Simulation summary

Formula & Symmetry & System & Method & Remark & Result \\
\hline
interstitial Cu at the Σ19 (331)[1-10] symmetric tilt grain boundary in diamond-cubic Si & - & most stable interstitial site, charge 0, one solute atom per 0.97 nm² & r2SCAN & not checked against measurements & segregation energy relative to an interstitial site in bulk Si (negative = favorable segregation) -0.32 eV \\
H/Si0.5Ge0.5(100)-(2×1) (1 H per dimer atom) + HF (2.4 nm⁻²) & - & recoil ejection of GeH2 from the surface, kick along the outward normal to the group GeH2 as a whole, which has 1 Ge-Si and 1 Ge-Ge bonds to the surface and whose Ge lies 2.98 Å below the highest atom, 1.22 nm² cell at 0 K & RPBE on r2SCAN geometries & not checked against measurements & unrelaxed removal energy of neutral GeH2 (all atoms fixed) 3.62 eV \\
gaseous WOCl2 & - & name: dichlorooxotungsten & ωB97M-V without VV10//ωB97X-D3(BJ) & a ground state's spin is unsure & dipole moment 0.72 D \\
diamond-cubic Ge & Fd-3m, cubic & Sn(Ge)-H(i) complex, net spin moment: 0 μB for charge +1, 1 μB for charge 0, metastable defect configuration for charge +1 & HSE06 & one charge is never the lowest (negative U); the pair isn't bound at some charges; one charge would lose its carrier to a band; such barriers missed their lab check, and real ones can be far lower & non-radiative electron-capture barrier by Marcus theory, starting from charge state +1 2.44 eV; classical barrier for hole capture at charge state 0 (configuration-coordinate diagram) 0.09 eV; Marcus hole-capture barrier, q = 0 0.10 eV \\
fluorinated monoclinic ZrO2(-111), with 18.0 F per nm² & - & etch step *ZrF4 + HCl(g) → *ZrF4-Cl + H (on 1 O) (HCl splitting its H-Cl bond), at a site with one Zr that starts bonded to O at 1.97, O at 1.99, O at 2.24, F at 2.02, F at 2.07, F at 2.16 and F at 2.36 Å, 1.33 nm² cell & HSE06-D3(BJ)//r2SCAN+rVV10 & not checked against measurements; the product is barely a minimum; the surface is metastable, as it has a lower form & energy of the product state with respect to the non-interacting reactants 1.05 eV \\
dissociation step *MoH(CO)2 → *MoH(CO) + *CO on the (110) facet of Mo & - & - & harmonic transition-state theory on optB88-vdW//rev-vdW-DF2 & the same calculation in rev-vdW-DF2 missed its lab check on barriers & log10(k1/s⁻¹), forward step, T = 200 °C 8.2; log10(k1/s⁻¹), forward step, T = 300 °C 9.1; log10(k1/s⁻¹), forward step, T = 400 °C 9.7; log10 of the reverse reaction rate per site in s⁻¹ at unit coverages and 300 °C 10.9 \\
electron-attachment-induced cleavage of vapor-phase BHI into neutral BI and the atomic hydrogen anion & - & - & PBE0-D3(BJ)//ωB97X-D3(BJ) & not checked against measurements & thermochemical threshold at 0 K 2.48 eV \\
cubic diamond (C) & - & As(C), most stable geometry for each charge state & HSE06 & - & P_min (q = 0), lowest principal value of the elastic dipole tensor Pij (P > 0 for expansion) 25.8 eV; second-largest principal component of the elastic dipole tensor for charge state 0 (positive if the defect expands the lattice) 38.1 eV; highest principal component of the elastic dipole tensor, P_max (charge state 0, positive for expansion of the host) 38.1 eV \\
single-layer GeS with the SnS-type structure & - & zigzag strain: +2%, armchair axis: fixed, ions relaxed, initial structure: polar & r2SCAN & not checked against measurements & calculated band gap 2.1 eV \\
SiMe(OMe)3 adsorbed on hydroxylated α-Al2O3(0001), with 15.3 bridging OH per nm² & - & coverage 0.73 × 10¹⁴ cm⁻², molecular state & r2SCAN+rVV10 & - & deformation energy of the surface 0.05 eV; adsorbate contribution to the deformation energy 0.03 eV; interaction energy between the deformed adsorbate and the deformed surface -0.94 eV; nonlocal vdW term of the adsorption energy -0.41 eV \\
gas-phase reaction Y(NMe2)3 → YH(NMe2)2 + MeN=CH2 & - & - & transition-state theory on ωB97M-V//PBE0-D3(BJ) & not checked against measurements; the saddle lies below the separated products & log10 of the HPL rate constant k∞ in s⁻¹ at 200 °C -1.3; log10 of the HPL rate constant k∞ in s⁻¹ at 300 °C 2.2; log10 of the HPL rate constant k∞ in s⁻¹ at 400 °C 4.7 \\
neutral Na atom interacting with a neutral Sb atom in vacuum & - & lowest potential curve found, separated-atom asymptote set to zero & scalar-relativistic Hartree-Fock & not checked against measurements & pair interaction energy at an interatomic distance of 1.1 Å 65.22 eV; pair interaction energy at an interatomic distance of 1.2 Å 43.38 eV; pair interaction energy at an interatomic distance of 1.3 Å 29.82 eV; pair interaction energy at an interatomic distance of 1.4 Å 21.18 eV; pair interaction energy at an interatomic distance of 1.5 Å 15.50 eV; pair interaction energy at an interatomic distance of 1.6 Å 11.47 eV \\
the aqueous cleavage of the B-O bond of B(OH)2-OSi(OH)3 (a cluster model of borosilicate glass) by HF with acetic acid & - & 3 further explicit waters, etchant at 1 mol/L, its parts already together, associative path & r2SCAN-D4/SMD//B3LYP-D4 & this method missed its lab check & ΔG‡ of TS4 (B–O bond scission) measured from the separated reactants at 25 °C 30.4 kJ mol⁻¹; G(product complex) − G(separated reactants) at 25 °C 12.8 kJ mol⁻¹ \\
amorphous In-Ga-Zn oxide (In:Ga:Zn = 1:4:1) & - & Ga atom (bonded to 4 O; 3.26 Å from the defect) at an O vacancy holding one H (charge +1; as H on metal; the missing O was bonded to 3 Ga; nearest metals Ga at 1.8 Å, Ga at 2.0 Å, Ga at 2.1 Å, Ga at 2.8 Å and Ga at 3.4 Å) & HSE06 on r2SCAN geometries & such values missed their lab check; a learned potential made the glass & C_Q (e²qQ/h) of ⁷¹Ga -14.1 MHz \\
Si dangling bond (backed by two Si and one O) with added Cl near the interface of La-doped HfO2/SiO2 on Si(001) & - & 0.4 Å from the bottom SiO2/Si(001) interface (interface 4), on the Si side & HSE06 & one site in one model; shallow levels aren't counted; a lower structure may be missing & stable charge state throughout the Si band gap 0.00 e \\
surface reaction WO(N(CH3)2)(ads) → W(N(CH3)2)(ads) + O(ads) on W(110) & - & - & harmonic transition-state theory on optB88-vdW//rev-vdW-DF2 & the same calculation in rev-vdW-DF2 missed its lab check on barriers & log10(k1/s⁻¹), forward step, T = 200 °C 0.6; log10(k1/s⁻¹), forward step, T = 300 °C 2.8; log10(k1/s⁻¹), forward step, T = 400 °C 4.3; log10 of the reverse reaction rate per site in s⁻¹ at unit coverages and 300 °C 6.0 \\
BuSH adsorbed on bare NiAl(110) & - & coverage 1.08 × 10¹⁴ cm⁻², molecular state & vdW-DF2 & - & shortest adsorbate–surface S–Ni distance 2.54 angstrom \\
dissociative (e,2e) reaction of gas-phase MoH(CO)4 leading to neutral Mo(CO)4 and the H⁺ ion & - & - & CCSD(T)//ωB97X-D3(BJ) & not checked against measurements & thermochemical threshold at 0 K 15.28 eV \\
AlN & P6_3mc, hexagonal & ordered B-for-Al substitution (1 per 4 Al sites), hexagonal wurtzite, P3m1-symmetric Al3BN4 cell with no net charge, containing pure B (0001) atomic layers, stretched along [0001], free of lateral and shear stress & r2SCAN & - & bond distance r_Al–N (bond with the largest elongation, ε_tensile = 12.5%) 2.153 angstrom; bond distance r_Al–N (bond with the largest elongation, ε_tensile = 15%) 2.253 angstrom; bond distance r_Al–N (bond with the largest elongation, ε_tensile = 17.5%) 2.371 angstrom; bond distance r_Al–N (bond with the largest elongation, ε_tensile = 20%) 2.532 angstrom \\
YPtAs & P6_3/mmc, hexagonal & after r2SCAN structural relaxation & LAK & - & (ρ₀λ)_a, constant mean free path 44.1 ×10⁻¹⁶ Ω m²; ρλ along the c axis at constant λ 22.2 ×10⁻¹⁶ Ω m²; ρλ (constant λ, from direction-averaged σ) 33.2 ×10⁻¹⁶ Ω m² \\
an O vacancy holding two H in amorphous In-Ga-Zn oxide (In:Ga:Zn = 3:1:2) & - & - & HSE06 (relaxed in HSE06) & a learned potential made the glass; not checked against measurements; in r2SCAN it would probably ionise first at some sites; a larger cell would probably lower r2SCAN's barrier at some sites & RMS deviation from the site average of the lowest one-jump barrier in charge state 0, from two M–H to one M–H and one OH (M = metal) 0.27 eV \\
layered hexagonal (held flat) Al0.75Sc0.25N with Mg on 6.25% of the cation sites and compensating vacancies on 2.08% of the N sites & - & stress-free, one quasi-random Al33Sc12Mg3N47 cell & r2SCAN+rVV10 & - & N effective coordination number 4.6; d_mean(N), bond length 1.999 angstrom \\
alpha-quartz SiO2 & P3_221, trigonal & N(O)-H(i) complex, q = -1, S = 1/2, approximately C1 symmetry & HSE06 & this charge is never the stable one & total spin population on the H atoms 0.28 electrons; total spin population on the N atoms 0.08 electrons; total spin population on the O atoms 0.32 electrons; total spin population on the Si atoms 0.32 electrons \\
an O vacancy with added 2 F near the interface of orthorhombic Hf0.5Zr0.5O2(100) on amorphous SiO2 & - & 0.3 Å into the orthorhombic Hf0.5Zr0.5O2 from interface 1 & HSE06 & one site in one model & total spin moment in charge state +1 1 μB; largest Hirshfeld-projected spin on any one atom, an O atom, charge state +1 0.62 μB \\
neutral Li atom interacting with a neutral As atom in vacuum & - & screened-to-unscreened ratio of the internuclear potential, for the lowest state found & scalar-relativistic r2SCAN & not checked against measurements & screening function Φ(R = 1.4 Å) 0.00517; screening function Φ(R = 1.5 Å) 0.00346; screening function Φ(R = 1.6 Å) 0.00202; screening function Φ(R = 1.8 Å) 2.75e-05; screening function Φ(R = 2 Å) -0.00151 \\
Si(100)-(2×1), with one H on each dimer atom versus amorphous SiO2 with 4.1 OH per nm² & - & initial uptake of HfCl4 after the inhibitor (dimethylamino)trimethylsilane (100 Pa; a layer with a one-molecule gap in each cell wherever it stays), precursor at 10 Pa & transition-state theory on r2SCAN+rVV10 (no better than guessing on published processes) & this method missed its lab check on sticking probabilities; first steps on ideal surfaces, not a film's selectivity; one patch of a glass that a learned potential made; the limits are for a further step that takes 1 s or no time; the slab has a lower form; this approach missed its lab check on selectivity; uptake on SiO2 may be too high & lower limit on log10 of the uptake rate on H-terminated Si normalized to that on SiO2 at 150 °C -18.6; lower limit on log10 of the uptake rate on H-terminated Si normalized to that on SiO2 at 250 °C -15.1; upper limit at 150 °C of log10(uptake rate on H-terminated Si / uptake rate on SiO2) -12.2; upper limit at 250 °C of log10(uptake rate on H-terminated Si / uptake rate on SiO2) -9.9 \\
IrSi & Pnma, orthorhombic & silicon atoms randomly occupying iridium lattice sites, c = 12.0/100 per lattice site, or 24% relative to Ir sites only & PBEsol & a cell changed shape, which a film might not allow & smallest nearest-neighbour separation between iridium atoms 2.70 angstrom; shortest Ir–Si distance 2.29 angstrom; smallest nearest-neighbour separation between silicon atoms 2.28 angstrom \\
the reaction TiHCl* → TiCl* + H* on N/Ti-terminated TiN(100) & - & - & r2SCAN+rVV10//rev-vdW-DF2 & this method puts whole depositions too far uphill & ΔEr (each adsorbed species calculated separately) 1.23 eV \\
wurtzite ZnO & - & Cu(Zn), charge +1, spin 1, about C1 symmetry, nucleus: Zn with 4 O at 1.95 to 2.04 Å, 3.27 Å from the atom with the most spin & HSE06 & the isotropic part lacks core polarization & a_iso(⁶⁷Zn) -3.85 MHz; axial hyperfine parameter b(⁶⁷Zn) (where A∥ = a + 2b) -0.49 MHz \\
β-Si3N4(0001) with 6.0 NH2 and 6.0 NH per nm² & - & band of the antisymmetric Mo-F stretch of F bonded to Mo (mixed with the wag of NH2 bonded to Si; motion of the slab's own bonds; 5 modes per cell) at the reacting site before the step N-MoF5* + NH3 → N-MoF4(NH2)* + HF (earlier: MoF6 binds at N-H and loses F as HF; one surface proton had also moved), 1.5 nm² cell & PBEsol & not checked against measurements; less sure, as it couples to atoms that were held; rough, from few k-points & sum of the two in-plane components of the infrared intensity per cell 810 km/mol \\
AlH2 + F channel of gas-phase AlH2F dissociation & - & - & CCSD(T)//ωB97X-D3(BJ) & not checked against measurements & 0 K bond dissociation energy 6.84 eV \\
monoclinic HfO2 & P2_1/c, monoclinic & Si(Hf)-O(i) complex, charge -1, spin 1/2, about C1 symmetry, nucleus: O with 1 O at 1.98 Å and 3 Hf at 2.14 to 2.16 Å, with the most spin & DD-PBE0 on HSE06 geometries & this charge is never the stable one & a_iso(¹⁷O) -60.4 MHz; anisotropic part b of the ¹⁷O hyperfine interaction (A∥ = a_iso + 2b) -77.0 MHz; ¹⁷O quadrupolar coupling constant CQ -5.99 MHz; Voronoi spin population of the atom 0.463 electrons \\